Calculated properties

r²SCAN + SOC gives tetragonal HfH2 (remark: The undoped crystal's own electrons and holes change the coefficient by 10 μV/K or more up to 10²¹ per cm³ at 300 K, up to 10²¹ at 600 K and up to 10²¹ at 900 K, and the second set's often at heavier doping and lower temperature too. Those values, of which some even have their sign reversed, hang on the overlap, and on giving electrons and holes the same relaxation time. r2SCAN can close a real gap. HSE06 gives these bands no gap) a σa/τ (undoped, 300 K) of 250 ×10¹⁸ per Ω m s, a σa/τ (undoped, 600 K) of 250 ×10¹⁸ per Ω m s, a σa/τ (undoped, 900 K) of 260 ×10¹⁸ per Ω m s, an intrinsic σ/τ along c at 300 K of 260 ×10¹⁸ per Ω m s, an intrinsic σ/τ along c at 600 K of 260 ×10¹⁸ per Ω m s and an intrinsic σ/τ along c at 900 K of 270 ×10¹⁸ per Ω m s.
DFT (r2SCAN) gives MoSBr [F-43m, #216] (at 600 K) a median MFP of heat-carrying phonons of 26 nm, a median speed of heat-carrying phonons of 2.4 km s⁻¹ and a τ_median of heat-conducting phonons of 9.8 ps.
r²SCAN + SOC gives free carriers (electrons) in LaY7O12 [I2_12_12_1, #24] a Seebeck coefficient S at T = 900 K and doping concentration 1e+18 cm⁻³ of -571 uV/K, a Seebeck coefficient S at T = 900 K and doping concentration 1e+19 cm⁻³ of -374 uV/K, a Seebeck coefficient S at T = 900 K and doping concentration 1e+20 cm⁻³ of -186 uV/K and a Seebeck coefficient S at T = 900 K and doping concentration 1e+21 cm⁻³ of -35 uV/K.
r²SCAN + SOC predicts that holes in HoAuSn [F-43m] (remark: The undoped crystal's own electrons and holes change the coefficient by 10 μV/K or more up to 10²⁰ per cm³ at 300 K, up to 10²⁰ at 600 K and up to 10²⁰ at 900 K, and the second set's often at heavier doping and lower temperature too. Those values, of which some even have their sign reversed, hang on the overlap, and on giving electrons and holes the same relaxation time. r2SCAN can close a real gap. In the DFT code and without spin-orbit coupling, HSE06 gives these bands a gap of 0.21 eV) has a maximum power factor per unit relaxation time (PF/τ) at 300 K of 3.7 ×10¹⁰ W/(m K² s), a maximum power factor per unit relaxation time (PF/τ) at 600 K of 11 ×10¹⁰ W/(m K² s) and a maximum power factor per unit relaxation time (PF/τ) at 900 K of 23 ×10¹⁰ W/(m K² s).
r²SCAN+U and HSE06 gives MgNiF4 [I4_1md, #109] a maximum thickness-shear electromechanical coupling coefficient k² of 0.0 %, a maximum e31,f of 0.01 C/m2 and a maximum energy harvesting figure of merit of 0 GPa.
r²SCAN + SOC gives Ag2CdSiSeS3 [Cm] (remark: The undoped crystal's own electrons and holes change the coefficient by 10 μV/K or more up to 10¹⁸ per cm³ at 900 K, and the second set's often at heavier doping and lower temperature too. Those values hang on the gap, and on giving electrons and holes the same relaxation time. r2SCAN usually makes a gap too narrow. HSE06 gives these bands a gap of 1.85 eV) a ratio of electrical conductivity to relaxation time along the highest-conductivity axis at 900 K without doping of 0.0052 ×10¹⁸ per Ω m s, an intrinsic conductivity per relaxation time σ/τ at 900 K along the second most conductive axis of 0.0048 ×10¹⁸ per Ω m s and an electrical conductivity divided by relaxation time (undoped, third-best conducting axis, 900 K) of 0.0035 ×10¹⁸ per Ω m s.
DFT (r2SCAN) gives HfGe2 [Cmcm, #63] an electron–phonon mass-enhancement parameter λ of 0.34, a share of the total EPC constant due to the three lowest-frequency phonon branches of 20 %, a superconducting transition temperature of 0.00 K, a Tc (anisotropic) of 0.00 K, a phonon-enhanced Sommerfeld coefficient of 2.5 mJ/(K² mol of formula units) and a N(EF) for both spins of 0.26 per eV per atom. In the lab, it shows a superconducting temperature of 2.2 K.
r²SCAN+U gives NaMnF4 [P2_1/c, #14] a root mean square displacement (RMSD) of F along the crystallographic a axis at 298 K of 0.131 Å, an RMS atomic displacement (F, b axis, 298 K) of 0.135 Å and a square root of the c-axis mean-square displacement (MSD) of F at 298 K of 0.127 Å.